HSE06 run on cubic ordered Zr0.25Ti0.75C (space group Pm-3m) finished: cell volume per atom = 11 Å3/atom
HSE06 run on tetragonal ScPt2Ag (space group I4/mmm) finished: formation energy = -0.9 eV per atom
HSE06 run on tetragonal CsMg4P3 (space group P4/mmm) finished: calculated VBM–CBM gap = 2.1 eV
rev-vdW-DF2 run on orthorhombic germanium diselenide (space group C222), using the SiSe2 cell parameters finished: mean nearest-neighbour (NN) spacing = 2.385 Å, average Ge-site bond length (4 nearest neighbors) = 2.385 Å
r2SCAN+rVV10 run on hexagonal MoVSe4 (space group P-6m2) finished: cell volume per atom = 21 Å3/atom
PBEsol run on L12 CrNi3 (space group Pm-3m) (remark: without LO-TO splitting) finished: highest phonon wavenumber at q = 0 (without LO–TO splitting) = 288 cm-1
PBEsol run on Sc2S2Te (space group Immm) finished: electron effective mass = 0.50 m₀
r2SCAN+SOC run on rhombohedral Nb3W2Mo2 (space group R-3m) finished: mean density of states in a window of roughly ±0.2 eV centred on EF = 0.516 states/eV per atom
MACE-MPA-0 (machine-learned potential) run on tetragonal AgNi2VS4 (space group P-42m) finished: cell volume per atom = 21 Å3/atom
HSE06 run on tetragonal ScLa2Ga3 (space group P4/mmm) finished: formation energy = -0.6 eV per atom
PET-OMat-S (machine-learned potential) run on SnGe2C (space group R3m), at 4 GPa finished: cell volume per atom = 19 Å3/atom
PBEsol run on tetragonal LaInOSe2 (space group P4/nmm) finished: cell volume per atom = 22 Å3/atom